DFT results

theta-Al2O3, nitrogen substitutional on oxygen (N_O), O sublattice position coordinated by 3 Al atoms, mean separation 1.83 Å, total spin magnetization 0 μB (charge state +3), 1 μB (charge state +2) by HISS (remark: it has rearranged away from the named sites; the same atoms are lower as another defect; a lower electronic state was found; such values missed their lab check) → relaxation energy (charge +3, from the geometry of charge +2) 2.25 eV, relaxation energy (charge +2, from the geometry of charge +3) 5.70 eV